DFT results

formula & system & method & remark & result \\
\hline
a shorted capacitor of polar (Pca21) Hf0.5Zr0.5O2 (001) between Mo(110) electrodes & 8 cation planes thick, ordered alloy, bcc Mo strained to fit the film, abrupt single-domain model, polarization counted from cubic fluorite, with 1/2 N added for each outermost cation at its top interface, polarized toward the top interface & r2SCAN+rVV10 & not checked against measurements & shift in the top-electrode electron injection barrier, referenced to the stoichiometric interface 0.22 eV \\
a shorted capacitor of polar (Pca21) HfO2 (001) between Mo(110) electrodes & 8 cation planes thick, bcc Mo strained to fit the film, abrupt single-domain model, polarization counted from cubic fluorite, with 1 O added for each outermost cation at its top interface, polarized away from the top interface & PBEsol on r2SCAN+rVV10 geometries & not checked against measurements & shift in the top-electrode electron injection barrier, referenced to the stoichiometric interface 0.32 eV \\
(001)-oriented polar orthorhombic Hf0.5Zr0.5O2 film (space group Pca2_1) between two short-circuited RuAl(110) electrodes & 8 cation planes thick, ordered alloy, CsCl-type RuAl strained to fit the film, abrupt single-domain model, polarization counted from cubic fluorite, with 1/2 O removed for each outermost cation at its top interface, polarized toward the top interface & TASK on r2SCAN+rVV10 geometries & not checked against measurements & shift in the top-electrode electron injection barrier, referenced to the stoichiometric interface -0.04 eV \\
shorted FeCAP made of (001)-oriented Pca21 Hf0.5Zr0.5O2 and (111)-oriented, titanium-terminated TiN electrodes & 8 cation planes thick, ordered alloy, rock-salt TiN strained to fit the film, abrupt single-domain model, polarization counted from cubic fluorite, with W in place of all the outermost cations and 1 O added for each outermost cation at its top interface, polarized toward the top interface & r2SCAN+rVV10 & not checked against measurements; sensitive to spin; the reference film became distorted at an interface & shift in the top-electrode electron injection barrier, referenced to the stoichiometric interface 1.86 eV \\
shorted FeCAP made of (001)-oriented Pca21 Hf0.5Zr0.5O2 and (100)-oriented, oxygen-terminated IrO2 electrodes & 8 cation planes thick, ordered alloy, rutile IrO2 strained to fit the film, abrupt single-domain model, polarization counted from cubic fluorite, with 1 O removed for each outermost cation at its top interface, polarized toward the top interface & LDA on r2SCAN+rVV10 geometries & not checked against measurements; some inner layers became tetragonal or distorted; an electrode reconstructed; the reference film became distorted at an interface & shift in the top-electrode electron injection barrier, referenced to the stoichiometric interface -0.07 eV \\
a shorted capacitor of polar (Pca21) HfO2 (001) between Ti-ended TiN(111) electrodes & 8 cation planes thick, rock-salt TiN strained to fit the film, abrupt single-domain model, polarization counted from cubic fluorite, with 1/2 O removed and 1/2 F added for each outermost cation at its top interface, polarized away from the top interface & LDA on r2SCAN+rVV10 geometries & not checked against measurements & shift in the top-electrode electron injection barrier, referenced to the stoichiometric interface 0.17 eV \\
a shorted capacitor of wurtzite AlN (0001) between Ru(0001) electrodes & 8 cation planes thick, hcp Ru strained to fit the film, abrupt single-domain model, with 1/3 N added for each outermost cation at its top interface, polarized away from the top interface & RPBE on r2SCAN+rVV10 geometries & not checked against measurements; sensitive to the k-mesh in the reference capacitor & shift in the top-electrode electron injection barrier, referenced to the stoichiometric interface -0.49 eV \\
a shorted capacitor of tetragonal (P4mm) BaTiO3 (001) between Pt(001) electrodes & 17 cation planes thick, ending in TiO2, fcc Pt strained to fit the film, abrupt single-domain model, with Hf in place of all the outermost cations at its top interface, polarized toward the top interface, reached by spontaneous reversal from the opposite polarity & r2SCAN+rVV10 & not checked against measurements; carriers spilled into the film in r2SCAN+rVV10, so barriers and fields reflect a pinned band edge, not the interface in the reference capacitor & shift of the top interface's electron barrier from the stoichiometric interface's (with the stoichiometric capacitor polarized the opposite way) 0.28 eV \\
short-circuited Mo(110)/wurtzite Al0.67Sc0.33N(0001)/Mo(110) capacitor & 8 cation planes thick, ordered alloy with zigzag chains of the rarer cation, bcc Mo strained to fit the film, abrupt single-domain model, with 1/3 N removed for each outermost cation at its top interface, polarized away from the top interface & LDA on r2SCAN+rVV10 geometries & not checked against measurements & shift in the top-electrode electron injection barrier, referenced to the stoichiometric interface -0.21 eV \\
shorted FeCAP made of (001)-oriented Pca21 ZrO2 and (111)-oriented, titanium-terminated TiN electrodes & 8 cation planes thick, rock-salt TiN strained to fit the film, abrupt single-domain model, polarization counted from cubic fluorite, with 1/2 O added for each outermost cation at its top interface, polarized toward the top interface & LDA on r2SCAN+rVV10 geometries & not checked against measurements; a band edge is near the Fermi level in r2SCAN+rVV10, so carriers may spill into the film in the reference capacitor; electrons in the film probably pin an interface's barrier in the reference capacitor & shift in the top-electrode electron injection barrier, referenced to the stoichiometric interface 0.05 eV \\
a shorted capacitor of polar (Pca21) Hf0.5Zr0.5O2 (111) between Pt(111) electrodes & 6 cation planes thick, ordered alloy, fcc Pt strained to fit the film, abrupt single-domain model, polarization counted from cubic fluorite, with Ta in place of all the outermost cations and 1/2 O added for each outermost cation at its top interface, polarized toward the top interface & TASK on r2SCAN+rVV10 geometries & not checked against measurements; an electrode reconstructed; an electrode reconstructed in the reference capacitor & shift in the top-electrode electron injection barrier, referenced to the stoichiometric interface -0.46 eV \\
ferroelectric Pca2_1 Hf0.5Zr0.5O2(001) film sandwiched between W(110) electrodes under short-circuit conditions & 8 cation planes thick, ordered alloy, bcc W strained to fit the film, single domain, polarization counted from cubic fluorite, with Sn in place of all the outermost cations at its top interface, polarized toward the top interface & LDA on r2SCAN+rVV10 geometries & not checked against measurements; an interface reacted & shift in the top-electrode electron injection barrier, referenced to the stoichiometric interface 0.46 eV \\